First-principles data

Zn2MoO4(SeO3) in P21, (1 0 1) face, O termination above O, Se (out of MoOSe), MoO (out of MoOSe), 2 O, ZnO2 and Zn by DFT-r2SCAN => outer atoms move out from slab middle (O) -0.13 Å
PtPS4 (0 1 -1) in P-1, S termination above S and 2 S by r2SCAN+rVV10 => outer atoms move out from slab middle (S) -0.02 Å
Ti2B3 (0 1 0) in Cmcm, Ti termination above B by DFT-r2SCAN => outer atoms move out from slab middle (Ti) -0.07 Å
shandite Rh3Sn2S2 (10-11), half a plane of RhSn termination above S by DFT-r2SCAN => outer atoms move out from slab middle (Sn) -0.16 Å, outer atoms move out from slab middle (Rh) -0.16 Å
roaldite (Fe4N), (1 1 0) face, half a plane of Fe termination above Fe2N by DFT-r2SCAN => outer atoms move out from slab middle (Fe) -0.23 Å
CsCl-type YIr (1 1 0), YIr termination above YIr by DFT-r2SCAN => outer atoms move out from slab middle (Ir) -0.18 Å, outer atoms move out from slab middle (Y) 0.07 Å
Sr3Al2Ge4 (2 0 -1) in C2/m, Sr termination above Ge by DFT-r2SCAN => outer atoms move out from slab middle (Sr) -0.22 Å
Ti3P-type Ta3Ge (0 0 1), Ta (out of TaGe) termination above Ge (out of TaGe) and Ta by DFT-r2SCAN => outer atoms move out from slab middle (Ta) -0.40 Å
ZrCuSiAs-type LaZnAsO (1 0 0), LaZnAsO termination above LaZnAsO by DFT-r2SCAN => outer atoms move out from slab middle (La) -0.18 Å, outer atoms move out from slab middle (Zn) -0.29 Å, outer atoms move out from slab middle (As) 0.07 Å, outer atoms move out from slab middle (O) -0.03 Å
Ruddlesden-Popper Ba3Zr2S7 (1 0 0) in I4/mmm, Ba3Zr2S7 termination above Ba3Zr2S7 by r2SCAN+rVV10 => outer atoms move out from slab middle (Zr) -0.11 Å, outer atoms move out from slab middle (Ba) -0.46 Å
α-Ba2ZrF8 (1 0 0), Ba termination above 2 F by DFT-r2SCAN => outer atoms move out from slab middle (Ba) -0.71 Å
KMnO4 (1 0 0) in Pnma, O termination above Mn, 2 O and KO by DFT-r2SCAN => outer atoms move out from slab middle (O) 0.06 Å
Sr3MgRh3 (0 1 0) in Cmcm, 2 Sr termination above Rh by DFT-r2SCAN => outer atoms move out from slab middle (Sr) -0.23 Å
Na2Zn2O3 (0 1 0) in P21/c, Na termination above Zn by DFT-r2SCAN => outer atoms move out from slab middle (Na) 0.03 Å
CsMgH3 in R-3m, (01-12) surface, ending in half a plane of H over Cs by DFT-r2SCAN => outer atoms move out from slab middle (H) -0.18 Å
Sr3CaIr2O9 (1 0 0) in P21/c, half a plane of Ca termination above O and Sr by DFT-r2SCAN => outer atoms move out from slab middle (Ca) -0.15 Å
Bi2OS2 (1 5 0) in Cmc21, BiS termination above Bi by DFT-r2SCAN => outer atoms move out from slab middle (Bi) -0.35 Å, outer atoms move out from slab middle (S) -0.05 Å
Nd2HgO4 in C2/m, (100) surface, ending in O over O and NdHg by DFT-r2SCAN => outer atoms move out from slab middle (O) -0.13 Å
TlErS2 in R-3m, (0001) surface, ending in half a plane of Tl over S by r2SCAN+rVV10 => outer atoms move out from slab middle (Tl) -0.38 Å
Sr3Cu3(PO4)4 (1 0 -1) in C2/c, SrO termination above O, P, O, O, Cu, O, PO, O, O, SrCu, O, O, PO, O, Cu, O, O, P, O, SrO, SrO, O, P, O, O, Cu, O and O by DFT-r2SCAN => outer atoms move out from slab middle (Sr) -0.31 Å, outer atoms move out from slab middle (O) 0.01 Å
Sr2CoWO6 (0 1 -2) in P-1, O termination above O by r2SCAN+U => outer atoms move out from slab middle (O) -0.20 Å
Rb2CrF5 (1 0 0) in Pnma, Rb (out of RbCr) termination above 2 F, F, Cr (out of RbCr), Rb2F4 and RbCr by r2SCAN+U => outer atoms move out from slab middle (Rb) -0.02 Å
Ca3SnS4 (1 1 0) in P4/mmm, Ca3SnS4 termination above Ca3SnS4 by DFT-r2SCAN => outer atoms move out from slab middle (Ca) -0.10 Å, outer atoms move out from slab middle (Sn) 0.08 Å, outer atoms move out from slab middle (S) 0.00 Å
SrAu4Cd2 in I4/mmm, (101) surface, ending in 2 Au over Cd by DFT-r2SCAN => outer atoms move out from slab middle (Au) -0.15 Å
Ge2AsS2 (2 0 -1) in C2/m, S termination above As by r2SCAN+rVV10 => outer atoms move out from slab middle (S) -0.53 Å
AgP2 (1 0 -1) in P21/c, Ag termination above P by DFT-r2SCAN => outer atoms move out from slab middle (Ag) -0.71 Å
monoclinic ErO(OH), (0 0 1) face, O termination above H by DFT-r2SCAN => outer atoms move out from slab middle (O) 0.01 Å
PuRh2 (1 1 0) in Fd-3m, half a plane of PuRh termination above Rh, PuRh, Rh, PuRh, Rh, PuRh and Rh by DFT-r2SCAN => outer atoms move out from slab middle (Pu) -0.28 Å, outer atoms move out from slab middle (Rh) -0.33 Å
ThSb in Fm-3m, (110) surface, ending in half a plane of ThSb over ThSb by r2SCAN+rVV10 => outer atoms move out from slab middle (Th) -0.40 Å, outer atoms move out from slab middle (Sb) 0.16 Å
YScO3 (1 1 1) in Ibca, O termination above 2 O by DFT-r2SCAN => outer atoms move out from slab middle (O) -0.09 Å
Sr2PdIrO6 (3 1 -1) in C2/m, O termination above O, O and Sr2PdIr by DFT-r2SCAN => outer atoms move out from slab middle (O) -0.12 Å
SrMg2Ir (0 1 0) in Cmcm, Sr termination above 2 Mg by DFT-r2SCAN => outer atoms move out from slab middle (Sr) -0.07 Å